Calculations on a C atom (bonded to 3 H and N; one of 6 alike) of intact adsorbed ZrCp(NMe2)3 on pristine monoclinic ZrO2(-111) (adsorbate coverage of 0.75 per nm²) with r2SCAN+rVV10 yield a length of the shortest carbon–hydrogen bond of 1.09 Å, a maximum C–H bond length of 1.10 Å, a length of the C–N bond of 1.47 Å and a z coordinate relative to the highest non-hydrogen atom of the slab without adsorbate of 2.0 Å.
With PBEsol on HSE06 geometries, we obtain for the gallium–tellurium complex (Ga_{As}–Te_{As}) in zinc-blende GaAs (charge 0, spin 1/2, about Cs symmetry, nucleus: As with 4 Ga at 2.45 to 2.46 Å, 4.1 Å from the atom with the most spin, mean of 2 alike) (remark: the isotropic part lacks core polarization; in a test radical the isotropic part was over 25% off the all-electron value) an A_iso(⁷⁵As) of 20.9 MHz and a b(⁷⁵As) (anisotropic hf term, A∥ = a + 2b) of 13.0 MHz.
With ωB97M-V/SMD//B3LYP-D4 with 12 explicit outer waters and a learned potential's vibrations, we obtain for the aqueous conversion of [Cu(C6H8N3O2)(H2O)4]⁺ (octahedral, doublet, ligand bound by 1 amine N and 1 ring N, protonated at ring N) to [Cu(C6H8N3O2)(H2O)2]⁺ (square pyramidal, doublet, ligand bound by 1 amine N, 1 carboxyl O and 1 ring N, protonated at ring N) (balanced by liquid water; ligand, in any protonation state: L-histidinate) (remark: not checked against measurements; unsure by about 10 kJ/mol) a standard Gibbs energy change at 25 °C of 9.0 kJ/mol.
Calculations on the calcium–beryllium complex (Ca_{Ga}–Be_{i}) in wurtzite GaN (P6_3mc) (charge +1, C1 but nearly Cs symmetry, local vibrational mode: the 6th highest of 9 found about its light atoms, in a phonon gap) with r2SCAN (remark: further local modes may be missing) yield a fractional contribution of a nearby nitrogen atom to the kinetic energy of the mode (lesser of 2 such contributions) of 0.04.
With r2SCAN+rVV10//rev-vdW-DF2, we obtain for the reaction cyclo[CH(O)CHCHCHCHCH]* → C6H6* + O* on W(110) (remark: the same calculation in rev-vdW-DF2 missed its lab check) a barrier height from the adsorbed reactant to the transition state of 0.26 eV.
Calculations on the nitrogen–vacancy complex (N_{P}–V_{In}) in zinc-blende InP (F-43m) (charge -3, atom: P with 3 In at 2.52 to 2.53 Å, 2.2 Å from the defect) with r2SCAN yield a ground-state Bader charge of P of -0.66 e and a change in P Bader charge relative to the perfect crystal of 0.16 e.
With B3LYP-D4/C-PCM, we obtain for the wet-etch step in which aqueous HF cleaves the Si-H bond on silicon (modeled as the cluster Si(SiH3)3-H) (associative attack at 1 molar etchant, with 6 more water molecules included explicitly) (remark: this method missed its lab check) a ΔG at 25 °C from the lower to the upper of the two points defining the ωB97M-V barrier of 111.3 kJ/mol.
Calculations on the reaction SiH3Cl* → SiH3* + Cl* on Ni/Si-terminated NiSi(111) precovered with 1.9 dmap per nm² (1.54 nm² cell, dmap: 1-dimethylamino-2-propoxide) with optB88-vdW//rev-vdW-DF2 (remark: the same calculation in rev-vdW-DF2 missed its lab check on clean surfaces' barriers; the layer has a lower arrangement that the search missed; the barrier may be too low, as DFT didn't follow the whole path) yield a barrier height from the adsorbed reactant to the transition state of 0.12 eV, an Ea,rev (from separately adsorbed products) of 1.20 eV and a transition-state energy relative to the gas-phase reactant of -0.57 eV.
Calculations on a vanadium dopant on an indium site in bixbyite In2O3 (charge 0, spin 1, on the In site with 6 O at a mean 2.19 Å, about C2 symmetry, nucleus: In with 6 O at 2.16 to 2.21 Å, 3.34 Å from the atom with the most spin, mean of 2 alike) with DD-PBE0 on HSE06 geometries yield a NQCC of ¹¹⁵In of 166 MHz and a ∫(ρ↑ − ρ↓) dV over the atom's Voronoi cell of 0.004 electrons.
Calculations on an unsupported (110) nanosheet of 4 cation layers taken from the Pbcn polymorph of TiO2 (isostructural with α-PbO2) (Miller indices referred to a 4.5 × 5.5 × 4.9 Å cell, 3 H2O adsorbed per 35 Å² surface cell on each side) with r2SCAN on r2SCAN+rVV10 geometries (remark: the same calculation in r2SCAN+rVV10 missed its lab check) yield a specific surface energy (mean of both faces, relative to the crystal and free H2O at 0 K) of -0.4 J m⁻² and an E_ads per H2O on the clean slab (negative if exothermic) of -1.118 eV.
With r2SCAN, we obtain for vacancy-assisted potassium migration in RuSi (Pm-3m) (substitutional on the Si site, paired with a Si vacancy, chemical potentials limited by the elemental phases or spontaneous vacancy formation, competing compounds neglected) (remark: this method missed its lab check; may not be converged with the cell's size; diffusion in real samples may be far faster) an activation energy of diffusion with equilibrium vacancies, Ru-rich of 2.06 eV and an activation energy of diffusion with equilibrium vacancies, Si-rich of 2.33 eV.
With HSE06 ΔSCF, we obtain for a Si atom (bonded to 4 C at 1.88 to 1.91 Å; 4.2 Å from the defect's centre; 5.3 Å into the 4H-SiC from the interface) at interstitial H (charge +1; 1.9 Å into the 4H-SiC from the interface) in a stack of nitrided SiO2/4H-SiC(11-20) (remark: atoms' shifts narrowly missed their lab check; one small model of the interface; the frozen core made Si's shifts 12% too large in test molecules) a ΔBE (Si 2p, same atom, with defect minus without) of 0.40 eV.